DFT results

Formula; Space group; System; Method; Result
OsSbS; P21/c; +4.5% uniaxial strain along [100]; PBEsol; "longest distance from Os to its first shell of neighbours 2.816 Å; mean transverse strain -0.968 %"
rhombohedral NaCrSSe; R3m; -; PBE+U; net moment 0.75 μB per atom